Ga1 N1, As_N-Li_Ga complex, charge +1, spin 1/2, about C1 symmetry, nucleus: Ga with 4 N at 1.90 to 1.97 Å, 3.22 Å from the atom with the most spin by HSE06 (remark: a lower, rearranged state exists; the isotropic part lacks core polarization) → isotropic ⁶⁹Ga hyperfine coupling a -23.5 MHz, axial ⁶⁹Ga hyperfine coupling b (A∥ = a + 2b) -0.56 MHz
beta-Ga2O3, Be_Ga-Be_Ga complex, charge -1, spin 1/2, on the Ga site with 4 O at a mean 1.84 Å and the Ga site with 4 O at a mean 1.84 Å, about Cs symmetry, nucleus: Ga with 6 O at 1.92 to 2.12 Å, 2.12 Å from the atom with the most spin by r2SCAN on HSE06 geometries (remark: the isotropic part lacks core polarization; in a test radical the isotropic part was over 25% off the all-electron value) → isotropic ⁶⁹Ga hyperfine coupling a -47.3 MHz, axial ⁶⁹Ga hyperfine coupling b (A∥ = a + 2b) -1.23 MHz